Simulation summary

We ran DFT-r2SCAN on an O atom (bonded to 2 In and 2 Zn; 3.69 Å from the defect) at an O vacancy with one H 2.1 Å away (charge -1; as H on metal; the missing O was bonded to 2 Ga and 1 Zn; the metals nearest to the vacant site are Ga at 1.4 Å, Ga at 1.4 Å, Zn at 2.1 Å, In at 3.1 Å and Zn at 3.1 Å) in amorphous In-Ga-Zn oxide (In:Ga:Zn = 1:1:2) (remark: not checked against measurements; a learned potential made the glass; metals trap two of the electrons, and in HSE06 such forms are almost never as stable as charge +1; without the cell's charged background, about 0.2 eV higher per unit of positive charge; with the core hole its sign may differ) and found that its initial-state ΔBE(O 1s) vs. the O mean in the defect-free film is -0.22 eV and its ΔE$_{B}$(O 1s, initial state) with respect to the same site in the defect-free cell is -0.11 eV.
We ran DFT-HSE06 on the Lu-Ta pair (LuHf–TaHf) in m-hafnium oxide (charge -1, spin 1/2, about C1 symmetry, nucleus: Hf with 7 O at 2.06 to 2.25 Å, 3.43 Å from the atom with the most spin) (remark: hardly checked against measurements for such a metal; the isotropic part lacks core polarization) and found that its ¹⁷⁷Hf principal hyperfine coupling constant (smallest in magnitude) is 10.6 MHz, its intermediate-magnitude principal value of the ¹⁷⁷Hf hyperfine tensor is 10.9 MHz and its ¹⁷⁷Hf HFC principal value A$_{ii}$ (greatest in magnitude) is 11.6 MHz.
When the Zr-H pair ($\mathrm{Zr_{Al}}$–$\mathrm{H_{i}}$) in sapphire (alumina) (charge -2, spin 1, about C3 symmetry, nucleus: H with 1 Al at 1.61 Å and 1 Zr at 1.78 Å, part of the defect, 1.78 Å from the atom with the most spin) is calculated with DFT-HSE06, the isotropic component of the ¹H hyperfine tensor is -16.9 MHz, the T(¹H) (A∥ = A$_{iso}$ + 2T) is 5.31 MHz, the Voronoi spin population of the atom is 0.128 electrons, the s-orbital spin population in the atom's PAW sphere is -0.008 electrons and the p-projected spin magnetization within the atom's PAW sphere is 0.003 electrons.
When gaseous Te(tBu)Cl (name: (tert-butyl)chlorotellurium) is calculated with binary-encounter-Bethe (BEB) theory on Hartree-Fock orbitals with an ωB97M-V threshold (remark: this method missed its lab check), the maximum total EI cross section is 18.6 Å².
We ran r²SCAN+rVV10 on the band of the bend of OH bonded to Si (mixed with the Si-O stretch of OH bonded to Si; motion of the slab's own bonds; 5 modes per cell) at the reacting site after the step O-SiMe3* + Al2Me6 → O-Al2Me5* + SiMe4 (earlier: SiMe3(NMe2) binds at O-H and loses NMe2 as HNMe2) on α-cristobalite SiO$_{2}$(101) slab bearing 4.9 single silanols (≡Si-OH) per square nanometer of surface (1.6 nm² cell) (remark: such values missed their lab check in r2SCAN+rVV10; the product may have lower forms) and found that its position of the band's lowest-lying mode in the harmonic approximation is 844 cm-1, its ν̃_harm of the band's highest-wavenumber component is 906 cm-1, its harmonic vibrational frequency for an electric field normal to the surface is 893 cm-1 and its harmonic IR band position for light polarized parallel to the surface is 872 cm-1.
We ran harmonic transition-state theory on RPBE//rev-vdW-DF2 on Co(CO)$_{2}$(ads) → Co(CO)(ads) + CO(ads) on Co(0001) (remark: a ligand is bound by another atom than usual) and found that its log10 of the site-normalized backward rate constant in s⁻¹ at unit coverages, 300 °C is 11.7.
We ran ωB97M-V//ωB97X-D3(BJ) on the gas-phase dissociative electron attachment e⁻ + SbCl2(NiPr2) → SbCl2⁻ + NiPr2 (remark: not checked against measurements; a ground state's spin is unsure) and found that its thermodynamic threshold energy at 0 K is 0.51 eV.
We ran DFT-r2SCAN on the V_O + 2H defect close to the β-Ga$_{2}$O$_{3}$($\bar{2}$01)/amorphous SiO$_{2}$ interface (1.0 Å into the β-Ga2O3 from interface 1) (remark: one site in one model; not checked against measurements) and found that its energy required to remove 2 H as free atoms, with the charge staying at 0 is 5.95 eV and its binding energy (positive if bound) relative to 2 free H atoms (Fermi level at the CBM of β-Ga2O3) is 5.95 eV.
When the Mg-W pair (MgHf–WHf) in ordered Hf$_{0.5}$Zr$_{0.5}$O$_{2}$ (No. 7) (an ordered alloy, in its lowest form at each charge) is calculated with DFT-r2SCAN (remark: the supercell may bias an open shell's anisotropy; not checked against measurements), the lowest of the three principal elastic dipole components, charge -1, Fermi level pinned to the VBM (positive = lattice dilation) is -6.1 eV, the P$_{2}$ (principal elastic dipole components ordered P$_{1}$ ≤ P$_{2}$ ≤ P$_{3}$, positive = expansive), q = -1, E$_{F}$ = E$_{VBM}$ is -3.6 eV and the largest principal value of the elastic dipole tensor in charge state -1 with the Fermi level at the VBM (positive for lattice expansion) is -0.5 eV.
When a missing Zn atom (VZn) in zinc telluride (No. 216) (net spin 0 μB at charge 0 and 1 μB at charge -1) is calculated with HISS (remark: the spin is unsure; this method missed its lab check), the (0/-) charge transition level above the VBM is 0.46 eV and the (0/-) charge transition level below the CBM is 2.17 eV.
We ran HSE06-D3//r²SCAN+rVV10 on clean GaN(10$\bar{1}$0) with adsorbed Si$_{2}$H$_{6}$ (coverage 1.01 per nm², intact) (remark: not checked against measurements; at best metastable, as a reacted form is lower in r2SCAN+rVV10) and found that its E$_{slab}$+ads − E$_{slab}$ − E$_{ads}$,free is -0.92 eV.
When V_Ge near the SiO$_{2}$/Ge(001) interface (2.0 Å into the Ge from interface 1, at a site bonded to 4 Ge) is calculated with DFT-HSE06 (remark: one site in one model), the net spin polarization N↑ − N↓ in charge state -2 is 0.00 μB and the shortest Ge–Ge internuclear distance across the vacancy with defect charge q = -2 is 2.91 angstrom.
We ran B3LYP-D4/C-PCM on the fourth transition state in the aqueous cleavage of the Si-N bond of SiF3-N(CH3)SiH3 (a cluster model of SiCN) by F⁻ (3 further explicit waters, etchant at 1 mol/L, associative path; at this point: Si-N breaks) and found that its d(Si–N) for the bond to the leaving group is 3.178 angstrom and its absolute value of the imaginary frequency is 57 cm-1.
We ran r²SCAN+rVV10//rev-vdW-DF2 on CH$_{2}$C(O)CHC* → CH$_{2}$CCHC* + O* on the Al-terminated Ni$_{2}$Al$_{3}$(10$\bar{1}$1) surface (remark: not checked against measurements) and found that its energy change of the surface reaction, each species adsorbed on its own is -0.56 eV.
We ran r²SCAN+rVV10 on Se-substituted zinc blende ZnO (4.17% of anion sites) (stress-free, Zn48O46Se2 cell) (remark: not checked against measurements) and found that its energy above the wurtzite phase is 17.4 meV per formula unit.
When the reaction CH3CH2I* → CH2CH2I* + H* on Ru(0001) precovered with 1.9 (Cp) per nm² (1.59 nm² cell) is calculated with harmonic transition-state theory on optB88-vdW//rev-vdW-DF2 (remark: the same calculation in rev-vdW-DF2 missed its lab check on clean surfaces' barriers; the saddle is mainly another motion than the bond's breaking; may be too fast, as any rise to the separated fragments isn't counted; a reactant or product has no intact minimum; further bonds break past the saddle), the log10 of the forward rate constant in s⁻¹ at 200 °C is 12.2, the log10 of the forward rate constant in s⁻¹ at 300 °C is 12.4 and the log10 of the forward rate constant in s⁻¹ at 400 °C is 12.5.
When an In atom (with a share of the trapped electrons; neighbours O at 2.05, 2.23, 2.28, 2.41 and 2.53 Å; nearest metal In at 2.75 Å; 2.81 Å from the defect) at an O vacancy holding one H (charge -1; as H on metal; the missing O was bonded to 4 In; nearest metals In at 2.0 Å, In at 2.4 Å, Zn at 2.6 Å, In at 2.8 Å and In at 2.8 Å) in amorphous InGaZnO_x (In/Ga/Zn molar ratio 10/1/1) is calculated with DFT-r2SCAN (remark: not checked against measurements; a learned potential made the glass; it may ionize in a larger cell; metals trap two of the electrons, and in HSE06 such forms are almost never as stable as charge +1; includes a lasting rearrangement of the glass; without the cell's charged background, about 0.2 eV higher per unit of positive charge; with the core hole its sign may differ), the initial-state ΔBE(In 1s) vs. the In mean in the defect-free film is 0.36 eV and the ΔE$_{B}$(In 1s, initial state) with respect to the same site in the defect-free cell is -0.04 eV.
When a freestanding (111)-oriented HfO$_{2}$ thin film 6 cation layers thick, cut from the ferroelectric orthorhombic Pca2_1 phase (polar axis c, 1×2 cell, with 2 × (OH⁻ added on the positive face and H⁺ added on the negative face), doped with 2 La for Hf and 1 O vacancy per 90 Å² cell, dopants in the middle layers) is calculated with PBEsol on r²SCAN+rVV10 geometries (remark: not checked against measurements; sensitive to the arrangement of H; its sign can depend on which middle layer the dopants took), the dopant-induced shift in the vacuum-level step ΔE$_{vac}$ (P+ surface minus P− surface) is -0.90 eV.
When the reaction Ta-N + NH3 → Ta-NH2 + H-N of one molecule with one Ta-N bond in amorphous phase of Ta$_{3}$N$_{5}$ (at one 2.04 Å bond picked as typical, with the attacked Ta bonded to 6 N, and the leaving N to 4 Ta at angles of 99°, 112° and 127° to the bond) is calculated with r²SCAN on r²SCAN+rVV10 geometries (remark: not checked against measurements; a learned potential made the glass; other bonds change too; the search is unsure in glasses with a metal), the energy of the molecular precursor state relative to the gas-phase molecule plus the empty glass is -0.22 eV.
When antisite Ga on the P sublattice (GaP) in zinc blende gallium phosphide (No. 216) (charge -1, spin 1/2, about Cs symmetry) is calculated with DD-PBE0 on HSE06 geometries, the total gallium spin population is 0.64 electrons and the total phosphorus spin population is 0.36 electrons.
We ran r²SCAN on r²SCAN+rVV10 geometries on a C atom (in CO; bonded to O, and to 3 Ta of the surface) of the adsorbed product of the step W(CO)5* → W(CO)4* + CO* (earlier: W(CO)6 dissociates at its bond to CO) on bare Ta(110) (coverage 0.81 per nm²) (remark: the product may have lower forms) and found that its ground-state Bader charge of C is -0.37 e, its net Bader charge of the core-ionized carbon atom, core-hole charge included is -0.77 e and its adsorbate's uptake of Bader electrons in response to core ionisation (overstates the charge transfer) is 1.01.
When a defect pair of a substitutional vanadium impurity at the Si site and interstitial F in 4H-silicon carbide (4H polytype, charge +1, spin 1/2, on the quasi-cubic site of Si, about C1 symmetry, nucleus: Si with 4 C at 1.87 to 1.89 Å, 3.22 Å from the atom with the most spin) is calculated with DFT-HSE06 (remark: the isotropic part lacks core polarization), the A$_{iso}$(²⁹Si) is -9.76 MHz and the b(²⁹Si) (A∥ = a + 2b) is -0.58 MHz.
We ran DFT-HSE06 on the B-N pair (BSi–NO) in hafnium silicate (No. 141) (charge +3, spin 1/2, about C1 symmetry, nucleus: O with 1 B at 1.41 Å and 2 Hf at 2.13 to 2.34 Å, 2.58 Å from the atom with the most spin) and found that its ¹⁷O A-tensor eigenvalue of smallest magnitude is 1.36 MHz, its ¹⁷O HFC principal value A$_{ii}$ (second largest in magnitude) is 2.05 MHz, its oxygen-17 hyperfine interaction tensor eigenvalue farthest from zero is -3.53 MHz and its core-polarisation term of the isotropic ¹⁷O HFCC is 1.20 MHz.
We ran DFT-HSE06 on the Nb-Sc pair (NbZr–ScZr) in monoclinic zirconia (charge +1, spin 1/2, about C1 symmetry, nucleus: Nb with 7 O at 1.87 to 2.32 Å, part of the defect, 4.27 Å from the atom with the most spin) (remark: transition-metal guests' couplings missed their lab check; a lower, rearranged state exists) and found that its smallest-magnitude principal value of the ⁹³Nb hyperfine tensor is 0.13 MHz, its intermediate-magnitude principal value of the ⁹³Nb hyperfine tensor is -0.18 MHz, its principal component of A(⁹³Nb) with the largest absolute value is 0.35 MHz and its A$_{iso}$,core(⁹³Nb) is 0.03 MHz.
We ran rev-vdW-DF2 on the reaction Ni(tmeda)Cl2* → Ni(CH3N(CH2)CH2CH2N(CH3)CH3)Cl2* + H* on Ni/Si-terminated NiSi(111) precovered with 7.8 Ni per nm² (1.54 nm² cell, tmeda: tetramethylethylenediamine) (remark: this method missed its lab check on clean surfaces' barriers; an adsorbed state may be short-lived; it may split as it lands) and found that its activation barrier relative to the adsorbed reactant is 1.07 eV.
When an O atom (bonded to 2 Ga and 1 Zn; 2.75 Å from the defect) at an O vacancy holding one H (charge +1; as H on metal; the missing O was bonded to 1 In, 1 Ga and 1 Zn; nearest metals Ga at 1.7 Å, In at 2.3 Å, Zn at 2.4 Å, In at 3.3 Å and Zn at 3.3 Å) in amorphous InGaZnO_x (In/Ga/Zn molar ratio 2/1/2) is calculated with DFT-r2SCAN (remark: such values missed their lab check; a learned potential made the glass), the C_Q(¹⁷O) is 4.67 MHz and the EFG asymmetry parameter η is 0.43.
We ran LAK on r²SCAN geometries on In$_{2}$O$_{3}$:Ta (Ia-3, [Ta] = 4.8×10²⁰ cm⁻³, 1.56% of In sites) (periodic array of neutral dopants, site beside 6 O, at the undoped r2SCAN lattice, site symmetry 2, no spin-orbit coupling) (remark: the same calculation in HSE06 missed its lab check; another form is close in energy, and other methods may prefer it) and found that its Fermi energy measured from the top of the valence band is 3.095 eV, its increase in the optical gap ΔE$_{g}$,opt is 1.190 eV, its electron optical effective mass is 0.398 m0 and its intraband plasma frequency is 1.82 eV.
When an O atom (bonded to 3 In and 1 Zn; 2.71 Å from the defect) at interstitial H (charge -1; as H on metal; nearest metals Zn at 1.6 Å, In at 2.0 Å, In at 3.3 Å, In at 3.3 Å and Zn at 3.4 Å) in amorphous InGaZnO_x (In/Ga/Zn molar ratio 5/1/6) is calculated with DFT-r2SCAN (remark: such values missed their lab check; a learned potential made the glass; usually not the lowest form at this charge), the C_Q(¹⁷O) is 2.17 MHz and the EFG asymmetry parameter η is 0.89.
When the reaction Si2Cl6* → SiCl2SiCl3* + Cl* on Ni-terminated δ-Ni2Si(100) (axes b < a < c) precovered with 13.4 Si per nm² (1.05 nm² cell) is calculated with r²SCAN+rVV10//rev-vdW-DF2 (remark: the same calculation in rev-vdW-DF2 missed its lab check on clean surfaces' barriers; the saddle is mainly another motion than the bond's breaking; it binds differently on the clean surface; the clean surface's value is doubtful), the TS energy shift, covered minus clean surface, gas-referenced is 0.93 eV.
We ran PBEsol on r²SCAN+rVV10 geometries on a freestanding (100)-oriented HfO$_{2}$ thin film 6 cation layers thick, cut from the ferroelectric orthorhombic Pca2_1 phase (polar axis c, 1×2 cell, bare, doped with 1 Nb for Hf and 1 N for O per 51 Å² cell, dopants in the outermost cation layer) (remark: not checked against measurements; the doped film is only metastable) and found that its Nb dopant solution energy vs. monoclinic NbON taken in and monoclinic HfO$_{2}$ expelled is -0.251 eV per Nb and its doping-induced change in the vacuum level difference (dopant-side surface minus opposite surface) is -0.26 eV.
When Al(CH$_{3}$CH(CH$_{3}$)O)(CH$_{3}$)(NH$_{2}$)(g) + NH$_{3}$(g) → Al(CH$_{3}$CH(CH$_{3}$)O)(NH$_{2}$)$_{2}$(g) + CH$_{4}$(g) is calculated with transition-state theory with Eckart tunneling on ωB97M-V//ωB97X-D3(BJ) (remark: this method missed its lab check on rates), the log10(k$_{∞}$/k$_{coll}$) at 100 °C is -9.7, the log10(k$_{∞}$/k$_{coll}$) at 200 °C is -8.7, the log10(k$_{∞}$/k$_{coll}$) at 300 °C is -7.9 and the log10(k$_{∞}$/k$_{coll}$) at 400 °C is -7.3.
When Zn interstitial in a-ZrSiO$_{4}$ (charge +2, Fermi level at mid-gap, mean over cells' lowest sites) is calculated with PBEsol on r²SCAN geometries (remark: not checked against measurements; a learned potential made the glass), the solution energy referenced to bulk Zn is -0.62 eV and the solution energy referenced to the isolated Zn atom is -2.20 eV.